Simulation summary

DFT (PBEsol) predicts that cubic sodium tetrahydroborate in F-43m has a calculated density of 1.164 g/cm³, an average nearest-neighbor distance ⟨d_NN⟩ of 1.440 Å, a unit-cell edge length a of 5.998 Å and a min. NN distance for Na of 2.500 Å. In the lab, it shows a = 6.148 Å (cubic F-43m, above 190 K). In the lab, NaBH4 (Fm-3m) shows a density of 1.07 g/cm³.
DFT (r2SCAN) predicts that O8Ti2VW in Cmmm (remark: not the ground state) has a calculated density of 5.952 g/cm³, an average nearest-neighbor distance ⟨d_NN⟩ of 1.930 Å, a unit-cell edge length a of 6.523 Å, a lattice parameter b of 6.603 Å, a lattice parameter c of 5.939 Å and a ⟨d⟩ from the Ti site to its 6 NNs of 1.972 Å.
rVV10 predicts that GeMgSe2 in P-6m2 has a calculated density of 3.531 g/cm³, an average nearest-neighbor distance ⟨d_NN⟩ of 2.595 Å, a unit-cell edge length a of 4.194 Å, a lattice parameter c of 15.73 Å and a ⟨d⟩ from the Mg site to its 4 NNs of 2.575 Å.
rev-vdW-DF2 predicts that AlSb2PTe5 in P-3m1 (P-3m1 order with 33% unlike pairs) has a calculated density of 6.025 g/cm³, an average nearest-neighbor distance ⟨d_NN⟩ of 2.949 Å, a unit-cell edge length a of 4.222 Å and a lattice parameter c of 33.54 Å.
DFT (PBEsol) gives ordered TaSi0.75Ge0.25 in Pmmm a calculated density of 11.68 g/cm³, an average nearest-neighbor distance ⟨d_NN⟩ of 2.578 Å, a unit-cell edge length a of 3.537 Å, a lattice parameter b of 4.678 Å, a lattice parameter c of 7.566 Å and a ⟨d⟩ from the Ta site to its 12 NNs of 2.844 Å.
DFT (PBEsol) predicts that Al2O6SbSc in R3 has a calculated density of 5.112 g/cm³, an average nearest-neighbor distance ⟨d_NN⟩ of 1.943 Å, a unit-cell edge length a of 5.201 Å, a lattice parameter c of 13.17 Å and a ⟨d⟩ from the Sb site to its 6 NNs of 2.287 Å.
rev-vdW-DF2 gives Cd4S2SeTe in P4mm a calculated density of 6.159 g/cm³, an average nearest-neighbor distance ⟨d_NN⟩ of 2.661 Å, a unit-cell edge length a of 3.897 Å, a lattice parameter c of 12.79 Å and an avg. 1NN shell distance (Cd site) of 2.721 Å.
PBE+D3(BJ) gives CuHgS2 in P-6m2 a calculated density of 6.432 g/cm³, an average nearest-neighbor distance ⟨d_NN⟩ of 2.333 Å, a unit-cell edge length a of 4.076 Å and a ⟨d⟩ from the Hg site to its 3 NNs of 2.534 Å.